Calculated properties

| compound | symmetry | case | functional | calculated widest band gap in the vicinity of the Fermi level [eV] | calculated HOMO-LUMO gap [eV] |
|---|---|---|---|---|---|
| InAl3As3Sb | Pm | neutral Sb-on-As antisite (next to 3 Al and 1 In), 32-atom cell | r2SCAN+D3(BJ) | 1.120 | 1.120 |
| orthorhombic AuK$_2$P | Cmcm, no. 63 | - | HSE06 | 1.500 | 1.500 |